First-principles data

- Zn2HfSnO6 (R3, No. 146), uniaxial [0001] strain of -1.5%, laterally clamped: PBE average nearest-neighbour interatomic distance 2.014 Å, distance from zinc to the closest atom in its first coordination shell 1.994 Å, maximum first-shell Zn–neighbour separation r<sub>max</sub> 2.012 Å
- zinc hexafluorostannate (Pm), (100)-plane biaxial strain: -4.5%, cell clamped out of plane: PBE average nearest-neighbour interatomic distance 1.937 Å, distance from zinc to the closest atom in its first coordination shell 1.837 Å, maximum first-shell Zn–neighbour separation r<sub>max</sub> 2.070 Å
- TiVSiGe (Pm), +1.6% biaxial strain in the (010) plane, other dimensions held: PBEsol average nearest-neighbour interatomic distance 2.526 Å, distance from germanium to the closest atom in its first coordination shell 2.564 Å, maximum first-shell Ge–neighbour separation r<sub>max</sub> 3.026 Å
- Si<sub>4</sub>C<sub>3</sub>Ge (Cm), uniaxial ε_[100] = -4.5%, ε<sub>⊥</sub> = 0: PBEsol average nearest-neighbour interatomic distance 1.925 Å, distance from silicon to the closest atom in its first coordination shell 1.856 Å, maximum first-shell Si–neighbour separation r<sub>max</sub> 2.078 Å
- Ti<sub>2</sub>Mo<sub>2</sub>CN<sub>3</sub> (R3m), lattice parameters set to Zr<sub>2</sub>Ti<sub>2</sub>CN<sub>3</sub> values: r2SCAN average nearest-neighbour interatomic distance 2.183 Å, average Mo-site bond length (6 nearest neighbors) 2.263 Å
- gallium telluride, sheet, +1.2% equibiaxial in-plane strain: PBEsol average nearest-neighbour interatomic distance 2.552 Å, geometric thickness (center to center of the outermost atoms) 4.928 Å, distance from gallium to the closest atom in its first coordination shell 2.428 Å, maximum first-shell Ga–neighbour separation r<sub>max</sub> 2.677 Å
- tantalum arsenide (I4<sub>1</sub>md), (001)-plane biaxial strain: +1.6%, cell clamped out of plane: PBEsol average nearest-neighbour interatomic distance 2.620 Å, distance from arsenic to the closest atom in its first coordination shell 2.620 Å, maximum first-shell As–neighbour separation r<sub>max</sub> 2.640 Å
- ReVSTe<sub>3</sub> (P3m1), lattice parameters set to WReSTe<sub>3</sub> values: PBE+D3(BJ) average nearest-neighbour interatomic distance 2.587 Å, average V-site bond length (6 nearest neighbors) 2.517 Å
- CuWO3 (Pm-3m), on the lattice of LiWO3: PBEsol average nearest-neighbour interatomic distance 2.093 Å, average Cu-site bond length (12 nearest neighbors) 2.734 Å
- nickel, under +1.5% shear between [110] and [001]: PBE average nearest-neighbour interatomic distance 2.473 Å, distance from nickel to the closest atom in its first coordination shell 2.473 Å, maximum first-shell Ni–neighbour separation r<sub>max</sub> 2.500 Å
- LaSO (Cmce), uniaxial ε_[100] = +1.5%, ε<sub>⊥</sub> = 0: PBEsol average nearest-neighbour interatomic distance 2.289 Å, distance from lanthanum to the closest atom in its first coordination shell 2.377 Å, maximum first-shell La–neighbour separation r<sub>max</sub> 2.408 Å
- Sn5S2SeTe2 (I4mm), on the lattice of Pb5S2SeTe2: PBE average nearest-neighbour interatomic distance 2.847 Å, mean radius of the first coordination shell around the tin site 3.130 Å
- ReMo<sub>3</sub>S<sub>8</sub> (Pmm2), uniaxial ε_[100] = +3%, ε<sub>⊥</sub> = 0: PBE+D3(BJ) average nearest-neighbour interatomic distance 2.392 Å, distance from molybdenum to the closest atom in its first coordination shell 2.398 Å, maximum first-shell Mo–neighbour separation r<sub>max</sub> 2.429 Å
- Bi<sub>2</sub>Se<sub>2</sub>Te, sheet, +1.6% equibiaxial in-plane strain: LDA average nearest-neighbour interatomic distance 2.923 Å, geometric thickness (center to center of the outermost atoms) 7.087 Å, distance from selenium to the closest atom in its first coordination shell 2.852 Å, maximum first-shell Se–neighbour separation r<sub>max</sub> 2.852 Å
- bismuth arsenide (R3m), lattice parameters set to BiSb values: PBEsol average nearest-neighbour interatomic distance 2.902 Å, average As-site bond length (6 nearest neighbors) 3.209 Å
- Sr2RuSnO6 (I4/m), +1.6% uniaxial strain along [001], other dimensions held: PBEsol average nearest-neighbour interatomic distance 2.119 Å, distance from tin to the closest atom in its first coordination shell 2.055 Å, maximum first-shell Sn–neighbour separation r<sub>max</sub> 2.112 Å
- ScB<sub>3</sub>N<sub>4</sub> (C2/m), lattice parameters set to GaB<sub>3</sub>N<sub>4</sub> values: r2SCAN+D3(BJ) average nearest-neighbour interatomic distance 1.556 Å, average Sc-site bond length (3 nearest neighbors) 2.069 Å
- VTeSe, sheet: LDA average nearest-neighbour interatomic distance 2.511 Å, geometric thickness (center to center of the outermost atoms) 3.287 Å, lattice parameter along the a axis 3.366 Å, average V-site bond length (6 nearest neighbors) 2.549 Å
- Mn<sub>4</sub>LaRbAs<sub>4</sub> (C2/m), under +2.25% shear between [010] and [001]: PBE average nearest-neighbour interatomic distance 2.640 Å, distance from lanthanum to the closest atom in its first coordination shell 3.210 Å, maximum first-shell La–neighbour separation r<sub>max</sub> 4.052 Å
- WGe<sub>3</sub>O<sub>8</sub> (C2), lattice parameters set to WSi<sub>3</sub>O<sub>8</sub> values: PBEsol average nearest-neighbour interatomic distance 1.774 Å, average Ge-site bond length (4 nearest neighbors) 1.770 Å
- sodium lutetium sulfide (R-3m), lattice parameters set to NaSmS<sub>2</sub> values: LDA average nearest-neighbour interatomic distance 2.753 Å, average Lu-site bond length (6 nearest neighbors) 2.697 Å
- orthorhombic silver aluminate, (010)-plane biaxial strain: +2.4%, cell clamped out of plane: PBEsol average nearest-neighbour interatomic distance 1.921 Å, distance from silver to the closest atom in its first coordination shell 2.336 Å, maximum first-shell Ag–neighbour separation r<sub>max</sub> 2.535 Å
- Zn<sub>2</sub>Mg<sub>2</sub>S<sub>3</sub>Se (P3m1), lattice parameters set to Cd<sub>2</sub>Zn<sub>2</sub>S<sub>3</sub>Se values: PBEsol average nearest-neighbour interatomic distance 2.410 Å, average Mg-site bond length (4 nearest neighbors) 2.487 Å
- BaCaSi4 (C2221), +2.25% biaxial strain in the (010) plane, other dimensions held: PBEsol average nearest-neighbour interatomic distance 2.676 Å, distance from barium to the closest atom in its first coordination shell 3.280 Å, maximum first-shell Ba–neighbour separation r<sub>max</sub> 4.070 Å
- GeBi<sub>2</sub>STe<sub>3</sub>, sheet: LDA average nearest-neighbour interatomic distance 2.885 Å, geometric thickness (center to center of the outermost atoms) 10.52 Å, lattice parameter along the a axis 4.144 Å, average Bi-site bond length (6 nearest neighbors) 3.023 Å
- SnHgSeTe (Pm), +1.6% biaxial strain in the (100) plane, other dimensions held: rVV10 average nearest-neighbour interatomic distance 2.946 Å, distance from tellurium to the closest atom in its first coordination shell 3.017 Å, maximum first-shell Te–neighbour separation r<sub>max</sub> 3.449 Å
- BiSbCl<sub>6</sub>, sheet: PBEsol average nearest-neighbour interatomic distance 2.668 Å, geometric thickness (center to center of the outermost atoms) 3.084 Å, lattice parameter along the a axis 6.873 Å, average Cl-site bond length (2 nearest neighbors) 2.690 Å
- Sc3InN4 (Cmmm), +2% uniaxial strain along [001], other dimensions held: PBE average nearest-neighbour interatomic distance 2.265 Å, distance from indium to the closest atom in its first coordination shell 2.338 Å, maximum first-shell In–neighbour separation r<sub>max</sub> 2.355 Å
- SnAuPt<sub>2</sub> (Fm-3m), lattice parameters set to Ni<sub>2</sub>AuSn values: PBE average nearest-neighbour interatomic distance 2.688 Å, average Pt-site bond length (8 nearest neighbors) 2.688 Å
- lanthanum lutetium oxide (P3m1): PBE (remark: doubtful) average nearest-neighbour interatomic distance 2.279 Å, maximum first-shell La–neighbour separation r<sub>max</sub> 2.690 Å
- SnSiO4 (Cmmm), -3% biaxial strain in the (001) plane, other dimensions held: PBEsol average nearest-neighbour interatomic distance 1.802 Å, distance from oxygen to the closest atom in its first coordination shell 1.706 Å, maximum first-shell O–neighbour separation r<sub>max</sub> 2.225 Å
- Ru7Rh2Pt5 (P3m1), +2.4% biaxial strain in the (10-10) plane, other dimensions held: PBEsol average nearest-neighbour interatomic distance 2.652 Å, distance from platinum to the closest atom in its first coordination shell 2.730 Å, maximum first-shell Pt–neighbour separation r<sub>max</sub> 2.951 Å